{"compound": "Ni₁₄ZnGa", "space_group": "Amm2", "method": "r²SCAN", "number of electrons in occupied 4p states per Ga atom": 2.9, "centroid of the occupied Ga 4p PDOS (EF = 0) [eV]": -4.65}
{"compound": "C₁₀H₁₀CuN₂O₄", "space_group": "P1̄", "method": "r²SCAN+rVV10", "number of electrons in occupied 2p states per N atom": 3.3, "occupied N 2p band centre relative to the VBM [eV]": -4.36, "number of electrons in occupied 1s states per H atom": 0.6, "occupied H 1s band centre relative to the VBM [eV]": -5.83, "number of electrons in occupied 3d states per Cu atom": 9.2, "occupied Cu 3d band centre relative to the VBM [eV]": -2.24}
{"compound": "BaSnGe3O9", "space_group": "P-6c2", "method": "r²SCAN", "number of electrons in occupied 5p states per Ba atom": 5.9, "occupied Ba 5p band centre relative to the VBM [eV]": -10.18, "number of electrons in occupied 5s states per Sn atom": 0.6, "occupied Sn 5s band centre relative to the VBM [eV]": -6.37, "number of electrons in occupied 5p states per Sn atom": 0.9, "occupied Sn 5p band centre relative to the VBM [eV]": -3.67}
{"compound": "CsK₂TaO₄", "space_group": "I4̄2m", "method": "r²SCAN", "number of electrons in occupied 5p states per Cs atom": 5.9, "occupied Cs 5p band centre relative to the VBM [eV]": -6.85, "number of electrons in occupied 3p states per K atom": 6.0, "occupied K 3p band centre relative to the VBM [eV]": -11.48, "number of electrons in occupied 5d states per Ta atom": 2.6, "occupied Ta 5d band centre relative to the VBM [eV]": -2.05}
{"compound": "NaCl-type thulium phosphide", "method": "r²SCAN", "number of electrons in occupied 5d states per Tm atom": 2.0, "number of electrons in occupied 3p states per P atom": 4.0, "centroid of the occupied P 3p PDOS (EF = 0) [eV]": -2.35}
{"compound": "Rb₂Li₂PaSe₄", "space_group": "C2/m", "method": "r²SCAN+rVV10", "number of electrons in occupied 4p states per Rb atom": 6.0, "occupied Rb 4p band centre relative to the VBM [eV]": -11.94, "number of electrons in occupied 6d states per Pa atom": 2.4, "number of electrons in occupied 5f states per Pa atom": 1.8, "occupied Pa 5f band centre relative to the VBM [eV]": -1.00, "number of electrons in occupied 4p states per Se atom": 4.9}
{"compound": "Zn₂OS", "space_group": "I4̄2d", "method": "r²SCAN", "number of electrons in occupied 3d states per Zn atom": 10, "occupied Zn 3d band centre relative to the VBM [eV]": -5.63, "number of electrons in occupied 2p states per O atom": 5.4, "occupied O 2p band centre relative to the VBM [eV]": -3.47, "number of electrons in occupied 3p states per S atom": 5.2, "occupied S 3p band centre relative to the VBM [eV]": -2.41}
{"compound": "Pd₆Zn₃In", "space_group": "P2₁/m", "method": "r²SCAN", "number of electrons in occupied 5p states per In atom": 2.1, "centroid of the occupied In 5p PDOS (EF = 0) [eV]": -3.78}
{"compound": "CrBr₂·2H₂O", "space_group": "C2/m", "method": "r²SCAN+U+rVV10", "number of electrons in occupied 3d states per Cr atom": 4.4, "occupied Cr 3d band centre relative to the VBM [eV]": -2.11, "number of electrons in occupied 2p states per O atom": 5.0, "occupied O 2p band centre relative to the VBM [eV]": -7.14, "number of electrons in occupied 1s states per H atom": 0.4, "occupied H 1s band centre relative to the VBM [eV]": -9.70}
{"compound": "Sc₄Pt₂Ag₃", "space_group": "P3̄m1", "method": "r²SCAN", "number of electrons in occupied 3d states per Sc atom": 1.8, "centroid of the occupied Sc 3d PDOS (EF = 0) [eV]": -2.20, "number of electrons in occupied 5d states per Pt atom": 9.0, "centroid of the occupied Pt 5d PDOS (EF = 0) [eV]": -3.63, "number of electrons in occupied 4d states per Ag atom": 9.8, "centroid of the occupied Ag 4d PDOS (EF = 0) [eV]": -5.25}
{"compound": "BaAu6Bi2", "space_group": "Immm", "method": "r²SCAN+rVV10", "number of electrons in occupied 5p states per Ba atom": 6.0, "centroid of the occupied Ba 5p PDOS (EF = 0) [eV]": -13.60, "number of electrons in occupied 5d states per Au atom": 9.7, "centroid of the occupied Au 5d PDOS (EF = 0) [eV]": -4.33, "number of electrons in occupied 6s states per Bi atom": 1.9, "centroid of the occupied Bi 6s PDOS (EF = 0) [eV]": -11.03}
{"compound": "C₅H₉NO₃", "space_group": "P2₁/c", "method": "r²SCAN+rVV10", "number of electrons in occupied 2p states per C atom": 2.6, "occupied C 2p band centre relative to the VBM [eV]": -4.82, "number of electrons in occupied 1s states per H atom": 0.7, "occupied H 1s band centre relative to the VBM [eV]": -5.18, "number of electrons in occupied 2p states per O atom": 4.6, "occupied O 2p band centre relative to the VBM [eV]": -3.52}
{"compound": "C₅H₆O₇U", "space_group": "P2₁", "method": "r²SCAN+rVV10", "number of electrons in occupied 6d states per U atom": 1.7, "occupied U 6d band centre relative to the VBM [eV]": -3.31, "number of electrons in occupied 5f states per U atom": 2.6, "occupied U 5f band centre relative to the VBM [eV]": -1.37, "number of electrons in occupied 1s states per H atom": 0.7, "occupied H 1s band centre relative to the VBM [eV]": -4.56}
{"compound": "C₁₀H₁₆F₆N₁₀O₂Si", "space_group": "P1̄", "method": "r²SCAN+rVV10", "number of electrons in occupied 3p states per Si atom": 0.6, "occupied Si 3p band centre relative to the VBM [eV]": -5.87, "number of electrons in occupied 2p states per C atom": 2.3, "occupied C 2p band centre relative to the VBM [eV]": -5.83, "number of electrons in occupied 2p states per O atom": 5.0, "occupied O 2p band centre relative to the VBM [eV]": -3.74}
{"compound": "Cs2TlCuBr4", "space_group": "Cmcm", "method": "r²SCAN+rVV10", "number of electrons in occupied 5p states per Cs atom": 6.0, "occupied Cs 5p band centre relative to the VBM [eV]": -7.89, "number of electrons in occupied 6s states per Tl atom": 1.9, "occupied Tl 6s band centre relative to the VBM [eV]": -4.80, "number of electrons in occupied 6p states per Tl atom": 0.8, "number of electrons in occupied 3d states per Cu atom": 9.8}
{"compound": "C₂₀H₂₄N₂O₁₄Rb₂", "space_group": "P1̄", "method": "r²SCAN+rVV10", "number of electrons in occupied 4p states per Rb atom": 6.0, "occupied Rb 4p band centre relative to the VBM [eV]": -8.56, "number of electrons in occupied 2p states per C atom": 2.5, "occupied C 2p band centre relative to the VBM [eV]": -5.02, "number of electrons in occupied 2p states per O atom": 4.8, "occupied O 2p band centre relative to the VBM [eV]": -3.01}
{"compound": "YPd₆Sn", "space_group": "P4/mmm", "method": "r²SCAN", "number of electrons in occupied 4d states per Y atom": 2.0, "centroid of the occupied Y 4d PDOS (EF = 0) [eV]": -2.74, "number of electrons in occupied 4d states per Pd atom": 9.4, "centroid of the occupied Pd 4d PDOS (EF = 0) [eV]": -2.70, "number of electrons in occupied 5s states per Sn atom": 1.4, "centroid of the occupied Sn 5s PDOS (EF = 0) [eV]": -7.59}
{"compound": "Pt2Mo-type VNi₂", "space_group": "Immm", "method": "r²SCAN", "number of electrons in occupied 3d states per V atom": 4.0, "centroid of the occupied V 3d PDOS (EF = 0) [eV]": -2.21, "number of electrons in occupied 3d states per Ni atom": 8.8, "centroid of the occupied Ni 3d PDOS (EF = 0) [eV]": -2.24}
{"compound": "Sb₃As₂", "space_group": "R3̄m", "method": "r²SCAN+rVV10", "number of electrons in occupied 4p states per As atom": 3.4, "centroid of the occupied As 4p PDOS (EF = 0) [eV]": -3.55}
{"compound": "CoTeS", "space_group": "P3m1", "method": "r²SCAN+rVV10", "number of electrons in occupied 3p states per S atom": 4.5, "centroid of the occupied S 3p PDOS (EF = 0) [eV]": -3.95}
{"compound": "Y2In2Al", "space_group": "C2/m", "method": "r²SCAN", "number of electrons in occupied 4d states per Y atom": 2.0, "centroid of the occupied Y 4d PDOS (EF = 0) [eV]": -1.64, "number of electrons in occupied 5s states per In atom": 1.1, "centroid of the occupied In 5s PDOS (EF = 0) [eV]": -5.95, "number of electrons in occupied 5p states per In atom": 2.3, "centroid of the occupied In 5p PDOS (EF = 0) [eV]": -2.38}
{"compound": "NaZnCl3", "space_group": "C2/c", "method": "r²SCAN+rVV10", "number of electrons in occupied 3d states per Zn atom": 10, "occupied Zn 3d band centre relative to the VBM [eV]": -4.85, "number of electrons in occupied 3p states per Cl atom": 5.7, "occupied Cl 3p band centre relative to the VBM [eV]": -1.28}
{"compound": "Sc₄SbN₃", "space_group": "P6₃/mmc", "method": "r²SCAN", "number of electrons in occupied 2p states per N atom": 4.2, "centroid of the occupied N 2p PDOS (EF = 0) [eV]": -4.21}
{"compound": "Y₇Co₆Sn₂₃", "space_group": "P3̄m1", "method": "r²SCAN", "number of electrons in occupied 5p states per Sn atom": 2.6, "centroid of the occupied Sn 5p PDOS (EF = 0) [eV]": -3.22}
{"compound": "K2CuCoCl6", "space_group": "P-1", "method": "r²SCAN+U", "number of electrons in occupied 3p states per K atom": 6.0, "occupied K 3p band centre relative to the VBM [eV]": -11.67, "number of electrons in occupied 3d states per Cu atom": 9.4, "occupied Cu 3d band centre relative to the VBM [eV]": -1.84, "number of electrons in occupied 3d states per Co atom": 7.2, "occupied Co 3d band centre relative to the VBM [eV]": -3.11}
{"compound": "LaBN", "space_group": "Cmcm", "method": "r²SCAN", "number of electrons in occupied 2p states per N atom": 3.9, "centroid of the occupied N 2p PDOS (EF = 0) [eV]": -3.82}
{"compound": "boron monosulfide (BS)", "space_group": "P3̄m1", "method": "r²SCAN+rVV10", "number of electrons in occupied 2p states per B atom": 2.3, "number of electrons in occupied 3p states per S atom": 4.1, "occupied S 3p band centre relative to the VBM [eV]": -4.91}
{"compound": "AgSb₅O₁₃", "space_group": "Cmcm", "method": "r²SCAN", "number of electrons in occupied 2p states per O atom": 5.0, "occupied O 2p band centre relative to the VBM [eV]": -3.27}
{"compound": "Sr3Pd2Au2Ge4", "space_group": "Immm", "method": "r²SCAN", "number of electrons in occupied 4p states per Ge atom": 3.3, "centroid of the occupied Ge 4p PDOS (EF = 0) [eV]": -2.84}
{"compound": "Ba2Bi2O5", "space_group": "P4/mmm", "method": "r²SCAN", "number of electrons in occupied 5p states per Ba atom": 5.9, "centroid of the occupied Ba 5p PDOS (EF = 0) [eV]": -13.62, "number of electrons in occupied 6s states per Bi atom": 1.6, "centroid of the occupied Bi 6s PDOS (EF = 0) [eV]": -9.76, "number of electrons in occupied 6p states per Bi atom": 1.5, "centroid of the occupied Bi 6p PDOS (EF = 0) [eV]": -5.23}
{"compound": "C₁₆H₁₃FO₂S", "space_group": "P1̄", "method": "r²SCAN+rVV10", "number of electrons in occupied 3p states per S atom": 2.8, "occupied S 3p band centre relative to the VBM [eV]": -5.26, "number of electrons in occupied 2p states per F atom": 5.3, "occupied F 2p band centre relative to the VBM [eV]": -6.16}
{"compound": "K₂VBr₂F₄", "space_group": "Fmmm", "method": "r²SCAN+U", "number of electrons in occupied 3p states per K atom": 6.0, "occupied K 3p band centre relative to the VBM [eV]": -11.57, "number of electrons in occupied 3d states per V atom": 2.8, "occupied V 3d band centre relative to the VBM [eV]": -3.45, "number of electrons in occupied 4p states per Br atom": 5.5, "occupied Br 4p band centre relative to the VBM [eV]": -1.21}